First-principles data

As substituting for Si at the Σ7 (321)[-111] symmetric tilt grain boundary in diamond-cubic Si, charge +1, GB area of 1.66 nm² per solute atom
functional: DFT-r2SCAN
remark: not checked against measurements; no finite-size charge correction
E_seg at the most favorable segregation site, relative to a substitutional site in bulk Si (negative if bound): -0.31 eV